Simulation summary

Formula, Space group, Method, Result
C₁₅H₁₀BrClO₃S, "P1̄, No. 2", r²SCAN+rVV10, "electrons per atom (filled shells, C 2p) 2.7; band centre from the valence band top (filled shells, C 2p) -4.90 eV; electrons per atom (filled shells, H 1s) 0.7; band centre from the valence band top (filled shells, H 1s) -5.70 eV; electrons per atom (filled shells, O 2p) 4.6; band centre from the valence band top (filled shells, O 2p) -4.09 eV"
LaGaV2O8, P-3m1, DFT (r2SCAN), "electrons per atom (filled shells, La 5d) 1.0; band centre from the valence band top (filled shells, La 5d) -2.62 eV; electrons per atom (filled shells, La 4f) 0.2; band centre from the valence band top (filled shells, La 4f) -1.55 eV; electrons per atom (filled shells, Ga 4s) 0.4; band centre from the valence band top (filled shells, Ga 4s) -6.28 eV"
CoNiIr₄, "Cmc2₁, No. 36", DFT (r2SCAN), "electrons per atom (filled shells, Co 3d) 7.7; band centre from the Fermi level (filled shells, Co 3d) -2.69 eV; electrons per atom (filled shells, Ni 3d) 8.8; band centre from the Fermi level (filled shells, Ni 3d) -2.19 eV; electrons per atom (filled shells, Ir 5d) 7.9; band centre from the Fermi level (filled shells, Ir 5d) -3.91 eV"
AgZn₁₁Ga₁₇, "Cm, No. 8", DFT (r2SCAN), "electrons per atom (filled shells, Ga 4p) 2.3; band centre from the Fermi level (filled shells, Ga 4p) -4.13 eV"
YMg4Ru, Cmmm, DFT (r2SCAN), "electrons per atom (filled shells, Y 4d) 2.3; band centre from the Fermi level (filled shells, Y 4d) -2.01 eV; electrons per atom (filled shells, Ru 4d) 7.9; band centre from the Fermi level (filled shells, Ru 4d) -1.74 eV"
Sr2CdUO6, P21/c, DFT (r2SCAN), "electrons per atom (filled shells, Cd 4d) 9.9; band centre from the valence band top (filled shells, Cd 4d) -6.45 eV; electrons per atom (filled shells, U 6d) 1.8; band centre from the valence band top (filled shells, U 6d) -3.11 eV; electrons per atom (filled shells, U 5f) 2.5; band centre from the valence band top (filled shells, U 5f) -1.85 eV"
NiRhAs, Pnma, DFT (r2SCAN), "electrons per atom (filled shells, As 4p) 3.6; band centre from the Fermi level (filled shells, As 4p) -5.62 eV"
HfNi₄Cu, "F4̄3m, No. 216", DFT (r2SCAN), "electrons per atom (filled shells, Hf 5d) 3.3; band centre from the Fermi level (filled shells, Hf 5d) -2.94 eV; electrons per atom (filled shells, Ni 3d) 8.8; band centre from the Fermi level (filled shells, Ni 3d) -2.09 eV; electrons per atom (filled shells, Cu 3d) 9.7; band centre from the Fermi level (filled shells, Cu 3d) -2.87 eV"
C₁₀H₁₅N₃O₅, "P2₁, No. 4", r²SCAN+rVV10, "electrons per atom (filled shells, N 2p) 3.6; band centre from the valence band top (filled shells, N 2p) -4.81 eV"
YGaSn, "I4₁md, No. 109", DFT (r2SCAN), "electrons per atom (filled shells, Sn 5s) 1.2; band centre from the Fermi level (filled shells, Sn 5s) -8.54 eV; electrons per atom (filled shells, Sn 5p) 2.8; band centre from the Fermi level (filled shells, Sn 5p) -3.53 eV"
Ba(N₃)Br, "P2₁/m, No. 11", DFT (r2SCAN), "electrons per atom (filled shells, Ba 5p) 6.0; band centre from the valence band top (filled shells, Ba 5p) -11.12 eV; electrons per atom (filled shells, N 2p) 3.3; band centre from the valence band top (filled shells, N 2p) -4.02 eV; electrons per atom (filled shells, Br 4p) 5.8; band centre from the valence band top (filled shells, Br 4p) -1.04 eV"
GaSn, "Pmmn, No. 59", DFT (r2SCAN), "electrons per atom (filled shells, Sn 5p) 2.2; band centre from the Fermi level (filled shells, Sn 5p) -3.16 eV"
RbK₂GeSe₃, "C2/m, No. 12", r²SCAN+rVV10, "electrons per atom (filled shells, Rb 4p) 6.0; band centre from the valence band top (filled shells, Rb 4p) -10.57 eV; electrons per atom (filled shells, K 3p) 6.0; band centre from the valence band top (filled shells, K 3p) -13.49 eV; electrons per atom (filled shells, Ge 4s) 1.3; band centre from the valence band top (filled shells, Ge 4s) -8.71 eV"
Cr₂CoRh, "I4/mmm, No. 139", DFT (r2SCAN), "electrons per atom (filled shells, Cr 3d) 5.0; band centre from the Fermi level (filled shells, Cr 3d) -1.99 eV; electrons per atom (filled shells, Co 3d) 7.6; band centre from the Fermi level (filled shells, Co 3d) -2.65 eV; electrons per atom (filled shells, Rh 4d) 8.3; band centre from the Fermi level (filled shells, Rh 4d) -2.96 eV"
C₁₅H₁₂Cl₂N₂O₂, "P1̄, No. 2", r²SCAN+rVV10, "electrons per atom (filled shells, N 2p) 3.5; band centre from the valence band top (filled shells, N 2p) -5.38 eV; electrons per atom (filled shells, Cl 3p) 5.1; band centre from the valence band top (filled shells, Cl 3p) -3.49 eV"
La3CoIn, P1, DFT (r2SCAN), "electrons per atom (filled shells, La 5d) 2.3; band centre from the Fermi level (filled shells, La 5d) -1.51 eV; electrons per atom (filled shells, La 4f) 0.2; band centre from the Fermi level (filled shells, La 4f) -1.34 eV; electrons per atom (filled shells, Co 3d) 7.9; band centre from the Fermi level (filled shells, Co 3d) -1.84 eV"